Bi2AlO5 (space group No. 1) | r²SCAN+rVV10 | formation energy -1.89 eV per atom
Ge3MoN3 (space group No. 189) | DFT (r2SCAN) | density 5.89 g/cm³ | energy above competing phases 167 meV/atom | cohesive energy 4.61 eV/atom | states at Fermi level 0.12 per eV per atom
InGeTe (space group No. 166) | r²SCAN+rVV10 | net magnetic moment 0.00 μB per atom
BaMn4N3 (space group P4/mmm) | DFT (r2SCAN) | largest atomic moment 3.26 μB | magnetisation 0.00 T | size of the spin polarisation at Fermi level 0.00 % | lead of parallel spins over the best other order -451 meV per magnetic atom
Th2Fe2In (space group No. 187) | DFT (r2SCAN) | density 9.37 g/cm³ | cohesive energy 4.72 eV/atom | states at Fermi level 0.737 per eV per atom
(110)-oriented Fe7As17 surface (space group No. 12) | DFT (r2SCAN) | work function 4.78 eV
NiRe2O8 (space group No. 164) | r²SCAN+U (remark: the magnetic order is undecided) | largest atomic moment 1.73 μB | magnetisation 0.13 T | lead of parallel spins over the best other order 0.0 meV per magnetic atom
Sn2AsBr (space group No. 166), no spin | r²SCAN+rVV10 | volume 28.3 Å³ per atom
Ni6Ir (space group No. 148) | DFT (r2SCAN) | density 11.56 g/cm³ | energy above competing phases 2 meV/atom | cohesive energy 5.01 eV/atom | states at Fermi level 1.02 per eV per atom
(10-2)-oriented Sc2NiCu surface (space group No. 11), no spin | DFT (r2SCAN) | surface energy 1.52 J/m²
MgBeTe2 (space group No. 26) | r²SCAN+rVV10 | net magnetic moment 0.00 μB per atom
In2SnTe (space group No. 122) | DFT (r2SCAN) | volume 36.6 Å³ per atom
WMo6Re2C9 (space group No. 187) | DFT (r2SCAN) | bulk modulus 385 GPa
BiTaO4 (space group P-1), (1-10) surface | DFT (r2SCAN) | surface energy 0.79 J/m²
Ba4Sr2Sn3Tc3O18 (space group No. 2) | hybrid DFT (HSE06) | largest atomic moment 1.60 μB | magnetisation 0.00 T
CaMn2Fe14O24 (space group No. 12) | r²SCAN+U | lead of the lowest order, collinear or not, over parallel spins 182 meV per magnetic atom